| Formula | Space group | Method | Remark | Result |
|---|---|---|---|---|
| SrAs | Immm | r2SCAN+rVV10 shifted to the HSE06 gap | - | n_a(589 nm) 2.70; RI at 589 nm (along b) 3.27; c-axis refractive index at 589 nm 2.79 |
| NaV5S8 | Cm | r2SCAN shifted to the HSE06 gap | - | RI at 589 nm (along b) 3.09; n (λ = 589 nm, E at 8° to c) 3.37; n(589 nm) nearly ⊥ bc 3.85 |
| PbHgNpBr6 | P-31c | r2SCAN+rVV10 shifted to the HSE06 gap | - | calculated absorption onset energy minus bandgap 0.06 eV; photon energy hν at the 10 per micron onset of direct absorption 1.32 eV; direct absorption coefficient at 589 nm 0.20 per μm; ideal solar conversion efficiency of a 0.5 micron thick PV cell without phonon-assisted absorption 19.5 % |
| HfTiAg4 | P4/mmm | DFT-r2SCAN | - | density of states at the Fermi level with spin-orbit coupling 0.35 per eV per atom |
| Cs2Th2S5 | Cmce | r2SCAN+rVV10 shifted to the HSE06 gap | - | n_a(589 nm) 2.35; RI at 589 nm (along b) 2.61; c-axis refractive index at 589 nm 2.61 |
| C13H8AgF3N4O3S2 | P-1 | r2SCAN+rVV10 | - | number of electrons in occupied 2p states per N atom 3.4; occupied N 2p band center relative to the valence band maximum -4.63 eV; number of electrons in occupied 1s states per H atom 0.7; occupied H 1s band center relative to the valence band maximum -6.34 eV; number of electrons in occupied 3p states per S atom 2.6; occupied S 3p band center relative to the valence band maximum -4.87 eV |
| C8H8Cl2CoN4S2 | C2/c | r2SCAN+rVV10 shifted to the HSE06 gap | - | photon energy hν at the 1 per micron onset of direct absorption 3.41 eV; calculated absorption onset energy minus bandgap 0.24 eV; photon energy hν at the 10 per micron onset of direct absorption 4.14 eV; direct absorption coefficient at 589 nm 0.00 per μm; ideal solar conversion efficiency of a 0.5 micron thick PV cell without phonon-assisted absorption 1.7 % |
| NbS2BrCl | P-1 | r2SCAN+rVV10 | - | elastic constant C24 0.0 GPa; elastic constant C25 -0.1 GPa; elastic constant C26 -12.0 GPa; elastic constant C34 -0.3 GPa; elastic constant C35 -0.4 GPa; elastic constant C36 -1.2 GPa |
| LiTlHfCl6 | P-31c | r2SCAN+rVV10 | - | m_e* (∥ ab) 1.8 m_0; electron effective mass m_e* along the c direction 1.1 m_0 |
| Lu4(Te4O10)(SO4)4 | P-1 | r2SCAN shifted to the HSE06 gap | - | photon energy hν at the 1 per micron onset of direct absorption 5.28 eV; calculated absorption onset energy minus bandgap 0.10 eV; photon energy hν at the 10 per micron onset of direct absorption 5.40 eV; direct absorption coefficient at 589 nm 0.00 per μm; ideal solar conversion efficiency of a 0.5 micron thick PV cell without phonon-assisted absorption 0.0 % |
| Ce2GaNbN5 | Cmc21 | DFT-HSE06 | - | calculated minimum direct energy gap 0.30 eV |
| Ra2US4 | Pbam | DFT-HSE06 | - | calculated VBM–CBM gap 2.5 eV |
| Pt3Cu2Zn4 | C2/m | DFT-r2SCAN | - | energy width ΔE of the hyperbolic window 0.00 eV; mean imaginary part of the interband dielectric function from 800 to 2500 nm 34 |
| NpPtPH | P3m1 | DFT-r2SCAN | - | average Bader charge of Np 1.70 e; average Bader charge of Pt -0.75 e; average Bader charge of P -0.69 e; average Bader charge of H -0.26 e |
| MgCdCr4Se8 | F-43m | DFT-r2SCAN | - | mean Cr spin magnetic moment including the spin polarization it induces 3 Bohr magnetons |
| Cs3As5O9 | P31m | r2SCAN + spin-orbit coupling | - | magnitude of the valence-band spin splitting 0.00 meV; spin splitting Δ_CB 0.00 meV; CB spin-splitting coefficient α 0.12 eV Å |
| Tl5Se2Cl | P4/ncc | r2SCAN+rVV10 | - | electron density-of-states effective mass 0.43 m_0; effective density of states for electrons at T = 300 K 7e+18 cm^-3; energy distance from the lowest conduction band to the next 0.12 eV; m_h 0.25 m_0; hole DOS effective mass 0.26 m_0; N_V (300 K) 3.4e+18 cm^-3 |
| Ti6GaSb2 | P-62m | DFT-r2SCAN | - | CIE L* 74; color coordinate a* 5; b* coordinate in CIELAB colour space -4; C* (CIELAB color) 7 |
| CuAuAl4 | P4/mmm | DFT-r2SCAN | - | plasma energy ħω_p 6.90 eV; root mean square (RMS) electron velocity on the Fermi surface 10.4 ×10⁵ m/s; figure of merit ρ_0λ 11.9 ×10⁻¹⁶ Ω m²; plasma frequency along the direction where it is lowest 6.08 eV; maximum Drude plasma frequency 7.28 eV; ρλ product along the best axis 10.6 ×10⁻¹⁶ Ω m² |
| germanium monoselenide | R-3m | r2SCAN+rVV10 | - | abs. cross section per particle volume (small sphere in water, 400–700 nm) 6.7 μm²/μm³; abs. cross section per particle volume (small sphere in water, 700–1350 nm) 1.7 μm²/μm³ |
| ZrPtCu | I4mm | DFT-r2SCAN | - | magnitude of the Cu quadrupole coupling constant 7.56 MHz; maximum copper nuclear quadrupole resonance (NQR) frequency 3.78 MHz |
| Rb4Sc3PuTe8 | R-3m | r2SCAN+rVV10 | - | m_e* (∥ ab) 7.2 m_0 |
| europium pyrosilicate | P21/c | DFT-HSE06 | - | calculated VBM–CBM gap 2.8 eV |
| Ca6RuGa2 | P-62m | DFT-r2SCAN | - | magnetic moment at the Ru site 0.08 Bohr magnetons; magnetic moment at the Ga site 0.08 Bohr magnetons |
| NiRhPdGa | F-43m | DFT-r2SCAN | - | calculated VBM–CBM gap 0.0 eV |
| CsLiUP2S8 | R-3c | r2SCAN+rVV10 | - | magnetic moment 0.0 μB/atom |
| CsHF | I4/mmm | r2SCAN+rVV10 shifted to the HSE06 gap | - | ordinary index n_o at 589 nm (E ⊥ c) 1.47; c-axis refractive index at 589 nm 1.51 |
| Rb6TeO6 | R-3 | DFT-r2SCAN | - | band-gap shift per unit pressure 262 meV/GPa; calculated bandgap volume deformation potential α_V -6.18 eV; calculated volume deformation potential of the minimum direct band gap -6.45 eV; K 23.6 GPa |
| SbNH3F6 | C2/c | r2SCAN+rVV10 | - | number of electrons in occupied 1s states per H atom 0.4; occupied H 1s band center relative to the valence band maximum -5.82 eV; number of electrons in occupied 2p states per F atom 5.6; occupied F 2p band center relative to the valence band maximum -1.33 eV |
| Ag6SiF12 | R-3 | DFT-r2SCAN | - | elastic constant C11 75.2 GPa; elastic constant C12 59.1 GPa; elastic constant C13 51.1 GPa; elastic constant C33 75.7 GPa; elastic constant C44 3.8 GPa; elastic constant C14 -0.7 GPa |
| YMnGaO5 | Pbam | r2SCAN+U | - | energy separation between the spin-up and spin-down valence band maxima 0.06 eV; energy separation between the spin-up and spin-down conduction band minima 0.41 eV |
| GdTbZn2As2O2 | P4mm | DFT-HSE06 | 4f levels left out | calculated minimum direct energy gap 1.76 eV |